{"compound": "gaseous Ir(EtCp)2", "system": "name: bis(ethylcyclopentadienyl)iridium", "method": "G0W0@ωB97X-D3(BJ)//ωB97X-D3(BJ)", "remark": "not checked against measurements", "ionization energy of occupied level 25, counted from the highest, degenerate levels grouped [eV]": 20.2, "ionization energy of occupied level 26, counted from the highest, degenerate levels grouped [eV]": 22.2, "ionization energy of occupied level 27, counted from the highest, degenerate levels grouped [eV]": 24.5, "ionization energy of occupied level 28, counted from the highest, degenerate levels grouped [eV]": 26.8}
{"compound": "gaseous mmp", "system": "name: 1-methoxy-2-methyl-2-propoxyl radical", "method": "G0W0@ωB97X-D3(BJ)//ωB97X-D3(BJ)", "remark": "not checked against measurements", "ionization energy of occupied level 25, counted from the highest, degenerate levels grouped [eV]": 24.9, "ionization energy of occupied level 26, counted from the highest, degenerate levels grouped [eV]": 30.0, "ionization energy of occupied level 27, counted from the highest, degenerate levels grouped [eV]": 31.4, "ionization energy of occupied level 28, counted from the highest, degenerate levels grouped [eV]": 32.2}
{"compound": "gaseous Ta(NtBu)(NEtMe)2", "system": "name: (tert-butylimido)bis(ethylmethylamido)tantalum", "method": "G0W0@ωB97X-D3(BJ)//ωB97X-D3(BJ)", "remark": "not checked against measurements", "ionization energy of occupied level 25, counted from the highest, degenerate levels grouped [eV]": 21.8, "ionization energy of occupied level 26, counted from the highest, degenerate levels grouped [eV]": 22.0, "ionization energy of occupied level 27, counted from the highest, degenerate levels grouped [eV]": 23.9, "ionization energy of occupied level 28, counted from the highest, degenerate levels grouped [eV]": 25.9, "ionization energy of occupied level 29, counted from the highest, degenerate levels grouped [eV]": 27.3}